Computed values

We ran PET-OMat-S (machine-learned potential) on K3Au3As2 (R-3m, No. 166) and found that its arithmetic mean of the Voigt and Reuss shear moduli is 5.20 GPa, its Young's modulus (Voigt–Reuss–Hill average) is 14.32 GPa, its elastic tensor component C11 is 25.86 GPa, its elastic tensor component C12 is 8.59 GPa, its elastic tensor component C13 is 19.34 GPa and its elastic tensor component C33 is 49.61 GPa.